DFT results

We ran r2SCAN+rVV10 with HSE06 band edges on perovskite YScO$_3$ (001) with a trigonal Co$_2$AlSi$_2$ (01$\bar{1}$1) overlayer (remark: this method failed a lab check: a barrier's change between two metals on one substrate) and found that its electron barrier is 2.74 eV and its hole barrier is 3.56 eV. We ran r2SCAN with HSE06 band edges on TaGe2 on Si(001) and found that its electron barrier is 0.37 eV and its hole barrier is 0.75 eV. When AuAl2 on BP(110) is calculated with r2SCAN with HSE06 band edges (remark: this method failed a lab check: a barrier's change between two contacts on one III–V crystal; this method failed a lab check: a barrier's change between two nitrides or other such compounds on Si or Ge), the electron barrier is 1.42 eV and the hole barrier is 0.52 eV. We ran r2SCAN+rVV10 with HSE06 band edges on a TaN (100) contact to single-layer MoS$_2$ (remark: this method failed a lab check: a barrier's change between two contacts, against spectra) and found that its electron barrier is 0.364 eV and its hole barrier is 1.713 eV. We ran r2SCAN with HSE06 band edges on a Mg$_2$Y contact to GaN (10$\bar{1}$0) (remark: this method failed its lab check) and found that its electron barrier is 1.17 eV and its hole barrier is 1.98 eV. When tetragonal AgYTe$_2$ (001) with a β-Ta$_2$N (10$\bar{1}$0) overlayer is calculated with r2SCAN+rVV10 with HSE06 band edges (remark: this method failed a lab check: a barrier's change between two metals on one substrate), the electron barrier is 0.31 eV and the hole barrier is 1.13 eV. When cubic Si (111) with a cubic HfN (100) overlayer is calculated with r2SCAN+rVV10 with HSE06 band edges (remark: this method failed a lab check: a barrier's change between two metals on one substrate), the electron barrier is 0.89 eV and the hole barrier is 0.23 eV. When P63/mmc Os(0001) on R-3m LaSb5O12(10-14) is calculated with r2SCAN+rVV10 with HSE06 band edges (remark: this method failed a lab check: a barrier's change between two metals on one substrate), the electron barrier is 1.89 eV and the hole barrier is 2.81 eV.